Simulation summary

formula & symmetry & system & functional & remark & result \\
\hline
Ba4CeMn3O32P8 & C2/m, no. 12 & - & r2SCAN+U & - & volume 13.8 Å³/atom \\
Ga$_{3}$SbO$_{6}$F$_{2}$ & P$\bar{3}$1c, No. 163 & - & rev-vdW-DF2 & - & density 4.81 g/cm³; energy above competing phases 94 meV/atom \\
Ir$_{8}$ZnGa$_{5}$As & P4mm, No. 99 & - & r2SCAN & - & bulk modulus 241 GPa \\
SrCa$_{2}$PSI(01$\bar{1}$2) & P3m1, No. 156 & - & r2SCAN & - & surface energy 0.45 J/m2 \\
Ag$_{2}$CdSiSe$_{2}$S$_{2}$ & C2, No. 5 & - & r2SCAN & - & energy of formation -0.50 eV/atom \\
WNiPd & Pmmn, No. 59 & - & r2SCAN & - & shear modulus 106 GPa; Young's modulus 281 GPa \\
KLa$_{4}$In$_{2}$N$_{3}$ & P2$_{1}$/m, No. 11 & - & r2SCAN & the magnetic order is undecided & largest atomic moment 0.09 μB; magnetisation 0.00 T; size of the spin polarisation at Fermi level 2 % \\
CuMnP$_{2}$S$_{6}$ & C2, No. 5 & - & r2SCAN+rVV10 & - & calculated band gap 0.22 eV \\
HfSi2 & P4/nmm & - & r2SCAN & - & net moment 0.00 μB/atom \\
Ba$_{2}$SiTe$_{4}$ & P2$_{1}$/m, No. 11 & - & r2SCAN+rVV10 & - & shear modulus 12 GPa; Young's modulus 31 GPa \\
W$_{3}$Ni$_{2}$N(221) & P4$_{1}$32, No. 213 & spin polarisation off & r2SCAN & - & surface energy 3.06 J/m2 \\
monoclinic CoGe(010) & - & spin polarisation off & RPBE & - & surface energy 1.37 J/m2 \\